Task: estimate the transition-state theory on optB88-vdW//r2SCAN+rVV10 result for H2O adsorbed on a full inhibitor layer of pivalic acid (bound by tBuCOOH + OH* → C5H9O2* + H2O; 2.8 per nm²) on a-SiO<sub>2</sub> (4.1 OH/nm²) (slab cell with a surface area of 1.45 nm²) (remark: r2SCAN+rVV10 missed its lab check on layers' densities and losses; one patch of a glass that a learned potential made; the slab has a lower form).
Answer: activation energy for molecular desorption from the Arrhenius equation at 250 °C 0.44 eV, log10 of the rate constant for non-dissociative desorption in s⁻¹ at 150 °C 9.3, log10 of the rate constant for non-dissociative desorption in s⁻¹ at 250 °C 10.3, log10 of the rate constant for non-dissociative desorption in s⁻¹ at 350 °C 11.0 and log10 of the rate constant for non-dissociative desorption in s⁻¹ at 450 °C 11.4